DFT results

At the B2GP-PLYP-D3(BJ)//ωB97X-D3(BJ) level, the gas-phase dissociation TaCl4(OiPr) → TaCl4 + OiPr (remark: not checked against measurements) shows a bond dissociation energy at 0 K of 4.45 eV.
At the ωB97M-V//ωB97X-D3(BJ) level, the splitting of a free Ga(GeH3)Cl2 molecule into neutral Ga(GeH3)Cl and Cl fragments (remark: not checked against measurements) shows a bond dissociation energy at 0 K of 4.23 eV.
At the r²SCAN-D4//ωB97X-D3(BJ) level, the gas-phase dissociation Te(tBu)F → TeF + tBu (remark: not checked against measurements) shows a bond dissociation energy at 0 K of 1.89 eV.
At the ωB97M-V//ωB97X-D3(BJ) level, the gas-phase dissociation BBr3(PMe3) → BBr3 + PMe3 (remark: not checked against measurements) shows a bond dissociation energy at 0 K of 1.51 eV.
At the r²SCAN-D4//ωB97X-D3(BJ) level, the splitting of a free BF2(NH2) molecule into neutral BF(NH2) and F fragments (remark: not checked against measurements) shows a bond dissociation energy at 0 K of 7.12 eV.
According to B2GP-PLYP-D3(BJ)//ωB97X-D3(BJ), the gas-phase dissociation SiF2I2 → SiFI2 + F (remark: not checked against measurements) has a bond dissociation energy at 0 K of 6.37 eV.
According to B2GP-PLYP-D3(BJ)//ωB97X-D3(BJ), the splitting of a free SiClBrI molecule into neutral SiClI and Br fragments (remark: not checked against measurements) has a bond dissociation energy at 0 K of 2.25 eV.
According to B2GP-PLYP-D3(BJ)//ωB97X-D3(BJ), the gas-phase dissociation HfMeCl → HfCl + CH3 (remark: not checked against measurements; spin-contaminated) has a bond dissociation energy at 0 K of 3.06 eV.
According to ωB97M-V//ωB97X-D3(BJ), the gas-phase dissociation AlMe2(PH3) → AlMe2 + PH3 (remark: not checked against measurements) has a bond dissociation energy at 0 K of 0.32 eV.
According to B2GP-PLYP-D3(BJ)//ωB97X-D3(BJ), the gas-phase dissociation TiCl3(OPh) → TiCl3 + OPh (remark: not checked against measurements; spin-contaminated) has a bond dissociation energy at 0 K of 3.70 eV.
At the B2GP-PLYP-D3(BJ)//ωB97X-D3(BJ) level, the gas-phase dissociation SnCl(NMe2)2 → Sn(NMe2)2 + Cl (remark: not checked against measurements) shows a bond dissociation energy at 0 K of 2.20 eV.
At the ωB97M-V//ωB97X-D3(BJ) level, the gas-phase dissociation Nb(NtBu)H3 → Nb(NtBu)H2 + H (remark: not checked against measurements) shows a bond dissociation energy at 0 K of 3.02 eV.